Computed values

Formula & System & Method & Remark & Result \\
\hline
bare amorphous Al2O3 & reaction [C6H6N]* + Ru(tmm)(CO)3 → [C6H6N]Ru(tmm)(CO)2* + CO (Ru(tmm)(CO)3 = tricarbonyl(trimethylenemethane)ruthenium) at a full inhibitor layer of aniline (bound by aniline → C6H6N* + H*; 2.7 per nm²), 1.11 nm² cell, gas at 10 Pa & transition-state theory on optB88-vdW//r2SCAN+rVV10 & not checked against measurements; an unconfirmed saddle; one patch of a glass that a learned potential made; with estimated vibrations & base-10 logarithm of the per-site net rate in s⁻¹ at 150 °C, assuming no competing reactions -11.6; base-10 logarithm of the per-site net rate in s⁻¹ at 250 °C, assuming no competing reactions -9.1; base-10 logarithm of the per-site net rate in s⁻¹ at 350 °C, assuming no competing reactions -7.5 \\
a-SiO2 slab with 4.1 surface OH per nm² & reaction O-[C3H9Si]* + AlH3(NMe3) → O-AlH2(NMe3)* + [C3H9Si]H (AlH3(NMe3) = trihydrido(trimethylamine)aluminium) at a full inhibitor layer of (dimethylamino)trimethylsilane (bound by SiMe3(NMe2) + H* → SiC3H9* + C2H7N; 2.8 per nm²), 10 Pa gas pressure, 1.45 nm² cell & transition-state theory on r2SCAN+rVV10 & not checked against measurements; one patch of a glass that a learned potential made; the slab has a lower form; with estimated vibrations & base-10 logarithm of the per-site net rate in s⁻¹ at 150 °C, assuming no competing reactions -8.4; base-10 logarithm of the per-site net rate in s⁻¹ at 250 °C, assuming no competing reactions -7.0; base-10 logarithm of the per-site net rate in s⁻¹ at 350 °C, assuming no competing reactions -6.0 \\
a-HfO2 slab with 6.7 surface OH per nm² & reaction O-[C3H9Si]* + GaCl3 → O-GaCl2* + [C3H9Si]Cl at a full inhibitor layer of (dimethylamino)trimethylsilane (bound by SiMe3(NMe2) + H* → SiC3H9* + C2H7N; 2.5 per nm²), 10 Pa gas pressure, 1.19 nm² cell & transition-state theory on r2SCAN+rVV10 & not checked against measurements; one patch of a glass that a learned potential made; with estimated vibrations & base-10 logarithm of the per-site net rate in s⁻¹ at 150 °C, assuming no competing reactions -10.4; base-10 logarithm of the per-site net rate in s⁻¹ at 250 °C, assuming no competing reactions -5.9; base-10 logarithm of the per-site net rate in s⁻¹ at 350 °C, assuming no competing reactions -2.9 \\
clean (110) facet of Ta & reaction Hf(NMe2)4 → C8H23HfN4* + H* (by C-H scission; Hf(NMe2)4 = tetrakis(dimethylamido)hafnium), 10 Pa gas pressure, 1.23 nm² cell & transition-state theory on rev-vdW-DF2//r2SCAN+rVV10 & this method missed its lab check on sticking probabilities & base-10 logarithm of the per-site net rate in s⁻¹ at 150 °C, assuming no competing reactions 4.1; base-10 logarithm of the per-site net rate in s⁻¹ at 250 °C, assuming no competing reactions 4.1; base-10 logarithm of the per-site net rate in s⁻¹ at 350 °C, assuming no competing reactions 4.0; base-10 logarithm of the per-site net rate in s⁻¹ at 450 °C, assuming no competing reactions 4.0 \\
amorphous Si3N4 with 4.3 NH2 and 4.3 NH per nm² & reaction N-H* + Hf(NMe2)4 → N-Hf(NMe2)3* + HNMe2 (Hf(NMe2)4 = tetrakis(dimethylamido)hafnium) at a full inhibitor layer of phenol (bound by phenol → C6H5O* + H*; 1.7 per nm²), less one molecule per cell,, 1.16 nm² cell, gas at 10 Pa & transition-state theory on rev-vdW-DF2//r2SCAN+rVV10 & not checked against measurements; its edge-sharing tetrahedra may be unusually reactive; one patch of a glass that a learned potential made; the slab has a lower form; with estimated vibrations & base-10 logarithm of the per-site net rate in s⁻¹ at 150 °C, assuming no competing reactions 0.3; base-10 logarithm of the per-site net rate in s⁻¹ at 250 °C, assuming no competing reactions -0.9; base-10 logarithm of the per-site net rate in s⁻¹ at 350 °C, assuming no competing reactions -1.7 \\
pristine TiN(100) & reaction Mo(CO)6 → Mo(CO)5* + CO* at a full inhibitor layer of acetylacetone (enol) (bound by Hacac → C5H7O2* + ½ H2; 3.4 per nm²), 10 Pa gas pressure, 1.78 nm² cell & transition-state theory on r2SCAN+rVV10 & not checked against measurements; its electronic state is in doubt; the product can fall back, so it assumes a further step that takes 1 s; with estimated vibrations & base-10 logarithm of the per-site net rate in s⁻¹ at 150 °C, assuming no competing reactions -28.2; base-10 logarithm of the per-site net rate in s⁻¹ at 250 °C, assuming no competing reactions -25.8; base-10 logarithm of the per-site net rate in s⁻¹ at 350 °C, assuming no competing reactions -24.2 \\
clean (111) facet of Cu & reaction Ru(tmm)(CO)3 → Ru(CO)3* + tmm* (Ru(tmm)(CO)3 = tricarbonyl(trimethylenemethane)ruthenium) at a full inhibitor layer of butanoic acid (bound by nPrCOOH → C4H7O2* + ½ H2; 6.1 per nm²), less one molecule per cell,, 10 Pa gas pressure, 1.48 nm² cell & transition-state theory on r2SCAN+rVV10 & not checked against measurements; an unconfirmed saddle; the inhibitors move aside, over an unknown barrier; the product can fall back, so it assumes a further step that takes 1 s; with estimated vibrations & base-10 logarithm of the per-site net rate in s⁻¹ at 150 °C, assuming no competing reactions -23.1; base-10 logarithm of the per-site net rate in s⁻¹ at 250 °C, assuming no competing reactions -21.2; base-10 logarithm of the per-site net rate in s⁻¹ at 350 °C, assuming no competing reactions -19.9 \\
AlN(0001), with NH2 on three in four of the top Al atoms and NH3 on the rest, carrying the product of N-H* + MoCp2H2 → N-MoH2(C5H5)* + CpH & reaction MoH2(C5H5)* + H2 → MoH3* + CpH, 1.00 nm² cell, gas at 10 Pa & transition-state theory on rev-vdW-DF2//r2SCAN+rVV10 & not checked against measurements; a higher saddle may lie on the way; a spin crossing wasn't calculated; the polar slab has an unscreened field; the precursor's own reaction is doubtful; the product can fall back, so it assumes a further step that takes 1 s & base-10 logarithm of the per-site net rate in s⁻¹ at 150 °C, assuming no competing reactions -12.5; base-10 logarithm of the per-site net rate in s⁻¹ at 250 °C, assuming no competing reactions -11.7; base-10 logarithm of the per-site net rate in s⁻¹ at 350 °C, assuming no competing reactions -11.5; base-10 logarithm of the per-site net rate in s⁻¹ at 450 °C, assuming no competing reactions -9.4 \\
clean (110) facet of Mo & reaction MoCl5 → MoCl4* + Cl* at a full inhibitor layer of butyltrihydroxysilane (bound by Si(nBu)(OH)3 → SiC4H11O3* + ½ H2; 5.2 per nm²), 10 Pa gas pressure, 1.54 nm² cell & transition-state theory on r2SCAN+rVV10 & not checked against measurements; each molecule is taken to wait as the bound ion; from a constrained structure, not a true saddle; includes a rearrangement of the surface; other bonds change too; the adsorbed precursor is ionized, so this holds only at about one per cell; the inhibitors move aside, over an unknown barrier; the product can fall back, so it assumes a further step that takes 1 s; the reference layer relaxed to a lower form; the top may be a constrained point on the way into the layer; with estimated vibrations & base-10 logarithm of the per-site net rate in s⁻¹ at 250 °C, assuming no competing reactions -17.9; base-10 logarithm of the per-site net rate in s⁻¹ at 400 °C, assuming no competing reactions -15.1; base-10 logarithm of the per-site net rate in s⁻¹ at 550 °C, assuming no competing reactions -14.9 \\
Cu2O(100) with 5.6 bridging OH/nm² (model of native copper oxide) & reaction O-[C6H11]* + Ru(EtCp)2 → O-Ru(EtCp)* + [C6H11]EtCp (Ru(EtCp)2 = bis(ethylcyclopentadienyl)ruthenium) at a full inhibitor layer of 3-hexyne (bound by hexyne + H* → C6H11*; 2.8 per nm²), less one molecule per cell,, 10 Pa gas pressure, 1.43 nm² cell & transition-state theory on rev-vdW-DF2//r2SCAN+rVV10 & not checked against measurements; from a constrained structure, not a true saddle; with estimated vibrations & base-10 logarithm of the per-site net rate in s⁻¹ at 150 °C, assuming no competing reactions -36.5; base-10 logarithm of the per-site net rate in s⁻¹ at 250 °C, assuming no competing reactions -29.7; base-10 logarithm of the per-site net rate in s⁻¹ at 350 °C, assuming no competing reactions -25.1 \\
dimerized (100) face of Si0.5Ge0.5 (2×1 reconstruction, every dimer atom singly H-terminated) & reaction Si-H* + PH2(tBu) → Si-PH(tBu)* + H2 (PH2(tBu) = (tert-butyl)phosphine), 10 Pa gas pressure, 1.22 nm² cell & transition-state theory on ωB97M-V//r2SCAN+rVV10 & r2SCAN+rVV10 missed its lab check on sticking probabilities; one random arrangement of the alloy; with estimated vibrations & base-10 logarithm of the per-site net rate in s⁻¹ at 150 °C, assuming no competing reactions -21.6; base-10 logarithm of the per-site net rate in s⁻¹ at 250 °C, assuming no competing reactions -17.5; base-10 logarithm of the per-site net rate in s⁻¹ at 350 °C, assuming no competing reactions -14.7; base-10 logarithm of the per-site net rate in s⁻¹ at 450 °C, assuming no competing reactions -12.6 \\
a-TiO2 (4.1 OH/nm²) bearing O-MoO2Br* from O-H* + MoO2Br2 → O-MoO2Br* + HBr & reaction MoO2Br* + H2 → MoHO2* + HBr, 10 Pa gas pressure, 1.46 nm² cell & transition-state theory on r2SCAN+rVV10 & not checked against measurements; one patch of a glass that a learned potential made; the precursor's own reaction is doubtful & base-10 logarithm of the per-site net rate in s⁻¹ at 150 °C, assuming no competing reactions -11.3; base-10 logarithm of the per-site net rate in s⁻¹ at 250 °C, assuming no competing reactions -8.7; base-10 logarithm of the per-site net rate in s⁻¹ at 350 °C, assuming no competing reactions -6.9; base-10 logarithm of the per-site net rate in s⁻¹ at 450 °C, assuming no competing reactions -5.7 \\
a-MoO3 with 4.1 OH/nm² (Mo native oxide model) & reaction O-H* + MoO2Cl2 → O-MoO2Cl* + HCl at a full inhibitor layer of ethanol (bound by EtOH + OH* → C2H5O* + H2O; 3.4 per nm²), less one molecule per cell,, 10 Pa gas pressure, 1.46 nm² cell & transition-state theory on HSE06-D3(BJ)//r2SCAN+rVV10 & not checked against measurements; a structure isn't fully relaxed; from a constrained structure, not a true saddle; one patch of a glass that a learned potential made; with estimated vibrations & base-10 logarithm of the per-site net rate in s⁻¹ at 250 °C, assuming no competing reactions -2.0; base-10 logarithm of the per-site net rate in s⁻¹ at 400 °C, assuming no competing reactions -1.8; base-10 logarithm of the per-site net rate in s⁻¹ at 550 °C, assuming no competing reactions -1.6 \\
clean (110) facet of W & reaction Hf(MeCp)2Me2 → Hf(MeCp)Me2* + MeCp* (Hf(MeCp)2Me2 = dimethylbis(methylcyclopentadienyl)hafnium) at a full inhibitor layer of acetic acid (bound by AcOH → C2H3O2* + ½ H2; 7.4 per nm²), 10 Pa gas pressure, 1.48 nm² cell & transition-state theory on r2SCAN+rVV10 & not checked against measurements; a surface atom is drawn up, over an unknown barrier; from a constrained structure, not a true saddle; the final products' energy is unknown; the inhibitors move aside, over an unknown barrier; with estimated vibrations & base-10 logarithm of the per-site net rate in s⁻¹ at 150 °C, assuming no competing reactions -111.5; base-10 logarithm of the per-site net rate in s⁻¹ at 250 °C, assuming no competing reactions -90.8; base-10 logarithm of the per-site net rate in s⁻¹ at 350 °C, assuming no competing reactions -76.8 \\
wurtzite CoO(0001) with 5.7 bridging OH per nm² (a model of cobalt's native oxide), carrying the product of O-H* + Mo(NtBu)2(NMe2)2 → O-Mo(NtBu)2(NMe2)* + HNMe2 & reaction Mo(NtBu)2(NMe2)* + H2 → MoH(NtBu)2* + HNMe2, 10 Pa gas pressure, 1.40 nm² cell & transition-state theory on optB88-vdW//r2SCAN+rVV10 & not checked against measurements; the reference surface relaxed to a lower form; this method nearly closes the oxide's gap; with estimated vibrations & base-10 logarithm of the per-site net rate in s⁻¹ at 150 °C, assuming no competing reactions -12.4; base-10 logarithm of the per-site net rate in s⁻¹ at 250 °C, assuming no competing reactions -9.5; base-10 logarithm of the per-site net rate in s⁻¹ at 350 °C, assuming no competing reactions -7.5; base-10 logarithm of the per-site net rate in s⁻¹ at 450 °C, assuming no competing reactions -6.1 \\
hydroxylated monoclinic ZrO2(-111), with 4.5 bridging OH per nm², carrying the product of O-H* + MoOCl4 → O-MoOCl3* + HCl & reaction MoOCl3* + H2 → MoHCl3(OH)*, 1.33 nm² cell, gas at 10 Pa & transition-state theory on optB88-vdW//r2SCAN+rVV10 & not checked against measurements; the product can fall back, so it assumes a further step that takes 1 s; with estimated vibrations & base-10 logarithm of the per-site net rate in s⁻¹ at 150 °C, assuming no competing reactions -21.9; base-10 logarithm of the per-site net rate in s⁻¹ at 250 °C, assuming no competing reactions -19.9; base-10 logarithm of the per-site net rate in s⁻¹ at 350 °C, assuming no competing reactions -18.6; base-10 logarithm of the per-site net rate in s⁻¹ at 450 °C, assuming no competing reactions -17.6 \\
(0001) face of ruthenium with atomic oxygen adsorbed in one of every four hcp hollows (2×2 periodicity) & reaction [C4H9S]* + HfCl4 → Cl* + [C4H9S]HfCl3* at a full inhibitor layer of butanethiol (bound by BuSH → C4H9S* + ½ H2; 5.7 per nm²), less one molecule per cell,, 10 Pa gas pressure, 1.76 nm² cell & transition-state theory on r2SCAN+rVV10 & not checked against measurements; from a constrained structure, not a true saddle; the reference layer relaxed to a lower form; the top may be a constrained point on the way into the layer; with estimated vibrations & base-10 logarithm of the per-site net rate in s⁻¹ at 150 °C, assuming no competing reactions -17.7; base-10 logarithm of the per-site net rate in s⁻¹ at 250 °C, assuming no competing reactions -14.3; base-10 logarithm of the per-site net rate in s⁻¹ at 350 °C, assuming no competing reactions -12.0 \\
bare Rh(111) & reaction MoOCl4 → MoCl4* + O*, 0.99 nm² cell, gas at 10 Pa & transition-state theory on r2SCAN+rVV10 & this method missed its lab check on sticking probabilities; a lower path may exist; a lower, reacted state exists; r2SCAN+rVV10's magnetism here may be an artefact; the product can fall back, so it assumes a further step that takes 1 s; with estimated vibrations & base-10 logarithm of the per-site net rate in s⁻¹ at 150 °C, assuming no competing reactions -4.6; base-10 logarithm of the per-site net rate in s⁻¹ at 250 °C, assuming no competing reactions -3.7; base-10 logarithm of the per-site net rate in s⁻¹ at 350 °C, assuming no competing reactions -3.1; base-10 logarithm of the per-site net rate in s⁻¹ at 450 °C, assuming no competing reactions -2.7 \\
amorphous WO3 with an OH density of 4.1 nm⁻², as a model of native W oxide & reaction O-H* + MoO2Cl2 → O-MoO2Cl* + HCl at a full inhibitor layer of trimethoxy(propyl)silane (bound by Si(nPr)(OMe)3 + H* → SiC5H13O2* + CH4O; 2.0 per nm²), 10 Pa gas pressure, 1.46 nm² cell & transition-state theory on rev-vdW-DF2//r2SCAN+rVV10 & not checked against measurements; a product has no bond to the surface, and might desorb; a surface atom is drawn up, over an unknown barrier; from a constrained structure, not a true saddle; one patch of a glass that a learned potential made; the separated products may be too high; with estimated vibrations & base-10 logarithm of the per-site net rate in s⁻¹ at 250 °C, assuming no competing reactions -7.3; base-10 logarithm of the per-site net rate in s⁻¹ at 400 °C, assuming no competing reactions -5.9; base-10 logarithm of the per-site net rate in s⁻¹ at 550 °C, assuming no competing reactions -4.9 \\
hydroxylated hexagonal La2O3(0001), with 10.0 OH per nm² & reaction C4H9S* + H* → BuSH at a full inhibitor layer of butanethiol (bound by BuSH + OH* → C4H9S* + H2O; 5.8 per nm²), 1.20 nm² cell & transition-state theory on rev-vdW-DF2//r2SCAN+rVV10 & r2SCAN+rVV10 missed its lab check on layers' densities and losses; the loss may only thin the layer; the slab has a lower form; the surface has many forms, and lower ones may exist & base-10 logarithm of the per-site net rate in s⁻¹ at 150 °C, assuming no competing reactions 5.1; base-10 logarithm of the per-site net rate in s⁻¹ at 250 °C, assuming no competing reactions 7.2; base-10 logarithm of the per-site net rate in s⁻¹ at 350 °C, assuming no competing reactions 8.3; base-10 logarithm of the per-site net rate in s⁻¹ at 450 °C, assuming no competing reactions 8.9 \\
bare C54-TiSi2(001) & reaction Mo(PhEt)2 → C16H19Mo* + H* (by C-H scission; Mo(PhEt)2 = bis(ethylbenzene)molybdenum), 1.57 nm² cell, gas at 10 Pa & transition-state theory on r2SCAN+rVV10 & this method missed its lab check on sticking probabilities; a higher saddle may lie on the way; a structure isn't fully relaxed; assumes that the H is carried off; crowded by its periodic images; the adsorbed molecule has a nearly broken bond; the slab has a lower form & base-10 logarithm of the per-site net rate in s⁻¹ at 150 °C, assuming no competing reactions 4.2; base-10 logarithm of the per-site net rate in s⁻¹ at 250 °C, assuming no competing reactions 4.1; base-10 logarithm of the per-site net rate in s⁻¹ at 350 °C, assuming no competing reactions 4.1; base-10 logarithm of the per-site net rate in s⁻¹ at 450 °C, assuming no competing reactions 4.0 \\